monoclinic Be2Ge2AsP3 in C2, element: Be, hole: whole by r2SCAN, with a whole hole -> first-inflection energy of the beryllium K absorption edge with a full 1s core hole 113.3 eV, position of the first Be K-edge XANES peak (full core hole) 115.7 eV, absorption cross-section at the first Be K-edge peak with a full core hole 5.640 Mb, position of the most intense feature in the beryllium K-edge spectrum calculated with a full 1s hole 115.7 eV